Simulation summary

single-layer WSe2, one impact of a neutral 25 eV Ar atom, incident along the normal, aimed at a point 0.1 Å from the middle of the widest gap between the top atoms, on a line that passes 1.81 Å from Se at the top and 1.94 Å from Se at the top, slab at 0 K | r2SCAN molecular dynamics (remark: one trajectory, not a mean) | kinetic energy of the atoms remaining in or on the target in the last MD frame (318 fs): 5.22 eV | end-of-run PE gain (after 318 fs): 13.25 eV | time-integrated power lost through damping to the surrounding solid at the end of the 318 fs trajectory: 1.77 eV
Cl/Ge(100)-(2×1) (two Cl per dimer, one on each atom), one impact of a neutral 25 eV Ar atom, incident along the normal, aimed at a point 0.1 Å from the highest atom, which is Cl, on a line that passes 0.10 Å from Cl 2.0 Å above the top and 0.69 Å from Ge at the top, slab at 0 K | r2SCAN molecular dynamics (remark: one trajectory, not a mean) | kinetic energy of the atoms remaining in or on the target in the last MD frame (499 fs): 7.31 eV | end-of-run PE gain (after 499 fs): 12.94 eV | time-integrated power lost through damping to the surrounding solid at the end of the 499 fs trajectory: 3.94 eV